First-principles data

When InNaBr4 in P2_12_12_1, no. 19 is calculated with r2SCAN+SOC, the r2SCAN-calculated gap including spin-orbit effects is 3.15 eV. We ran r2SCAN+rVV10 on Bi2Sb3 in Cm and found that its elastic constant C11 is 93.3 GPa, its elastic constant C12 is 26.0 GPa, its elastic constant C13 is 23.5 GPa, its elastic constant C22 is 93.1 GPa, its elastic constant C23 is 23.9 GPa and its elastic constant C33 is 38.1 GPa.